Calculated properties

KNa$_{2}$CoO$_{4}$ in I$\bar{4}$2m, #121
functional: r2SCAN+U
valence-band separation E$_{v1}$ − E$_{v2}$ within the VBM spin channel: 0.00 eV

RbNiBr$_{3}$ in P6$_{3}$/mmc, #194
functional: r2SCAN+U+rVV10
valence-band separation E$_{v1}$ − E$_{v2}$ within the VBM spin channel: 0.00 eV

CuMgO₂ in P2₁/m, monoclinic
functional: DFT-r2SCAN
valence-band separation E$_{v1}$ − E$_{v2}$ within the VBM spin channel: 0.06 eV

Rb$_{2}$SrRu$_{2}$O$_{7}$ in I4/mmm, #139
functional: DFT-r2SCAN
valence-band separation E$_{v1}$ − E$_{v2}$ within the VBM spin channel: 0.00 eV

Ca$_{3}$Fe$_{2}$O$_{5}$Cl$_{2}$ in I4/mmm, #139
functional: r2SCAN+U+rVV10
valence-band separation E$_{v1}$ − E$_{v2}$ within the VBM spin channel: 0.00 eV

Rb2SmPuTe4 in P2/m
functional: r2SCAN+rVV10
valence-band separation E$_{v1}$ − E$_{v2}$ within the VBM spin channel: 0.05 eV

KCoHfS$_{3}$ in P2$_{1}$/m, #11
functional: DFT-r2SCAN
valence-band separation E$_{v1}$ − E$_{v2}$ within the VBM spin channel: 0.37 eV

Fr$_{2}$RaAm$_{2}$O$_{7}$ in I4/mmm, #139
functional: DFT-r2SCAN
valence-band separation E$_{v1}$ − E$_{v2}$ within the VBM spin channel: 0.00 eV

RbURuO6 in Imma
functional: DFT-r2SCAN
valence-band separation E$_{v1}$ − E$_{v2}$ within the VBM spin channel: 0.04 eV

Sr2CoInO5 in Cmc21
functional: r2SCAN+U
valence-band separation E$_{v1}$ − E$_{v2}$ within the VBM spin channel: 0.00 eV

Ag$_{2}$CoScF$_{7}$ in Imma, #74
functional: r2SCAN+U
valence-band separation E$_{v1}$ − E$_{v2}$ within the VBM spin channel: 0.07 eV

Ba$_{2}$PuTcO$_{6}$ in Fm$\bar{3}$m, #225
functional: DFT-r2SCAN
valence-band separation E$_{v1}$ − E$_{v2}$ within the VBM spin channel: 0.03 eV

Ga$_{2}$PaBr$_{6}$ in R$\bar{3}$, #148
functional: r2SCAN+rVV10
valence-band separation E$_{v1}$ − E$_{v2}$ within the VBM spin channel: 1.64 eV
energy separation between the spin-up and spin-down valence-band maxima: 1.67 eV

Ba$_{2}$GaMoO$_{6}$ in I4/mmm, #139
functional: r2SCAN+U
valence-band separation E$_{v1}$ − E$_{v2}$ within the VBM spin channel: 1.23 eV

K4La3CeS8 in R-3m
functional: r2SCAN+rVV10
valence-band separation E$_{v1}$ − E$_{v2}$ within the VBM spin channel: 2.03 eV
energy separation between the spin-up and spin-down valence-band maxima: 2.01 eV

Ba$_{2}$Mn(BO$_{3}$)$_{2}$ in C2/m, #12
functional: r2SCAN+U
valence-band separation E$_{v1}$ − E$_{v2}$ within the VBM spin channel: 0.38 eV

AlMoF$_{6}$ in Fm$\bar{3}$m, #225
functional: r2SCAN+U
valence-band separation E$_{v1}$ − E$_{v2}$ within the VBM spin channel: 0.11 eV

Cs$_{2}$NpBr$_{5}$Cl in I4mm, #107
functional: r2SCAN+rVV10
valence-band separation E$_{v1}$ − E$_{v2}$ within the VBM spin channel: 0.00 eV

MgCoF$_{5}$ in C2/c, #15
functional: r2SCAN+U
valence-band separation E$_{v1}$ − E$_{v2}$ within the VBM spin channel: 0.00 eV

Ca2NiTeO6 in P21/c
functional: r2SCAN+U
valence-band separation E$_{v1}$ − E$_{v2}$ within the VBM spin channel: 0.00 eV

Gd$_{2}$GaSbO$_{7}$ in Imma, #74
functional: DFT-r2SCAN
valence-band separation E$_{v1}$ − E$_{v2}$ within the VBM spin channel: 0.15 eV

BaHg$_{2}$F$_{8}$ in C2, #5
functional: DFT-r2SCAN
valence-band separation E$_{v1}$ − E$_{v2}$ within the VBM spin channel: 0.00 eV

C$_{14}$H$_{18}$Cl$_{2}$CrN$_{2}$ in P$\bar{1}$, #2
functional: r2SCAN+rVV10
valence-band separation E$_{v1}$ − E$_{v2}$ within the VBM spin channel: 0.06 eV
energy separation between the spin-up and spin-down valence-band maxima: 1.40 eV

Cs$_{2}$BaCu$_{2}$F$_{7}$ in I4/mmm, #139
functional: DFT-r2SCAN
valence-band separation E$_{v1}$ − E$_{v2}$ within the VBM spin channel: 0.07 eV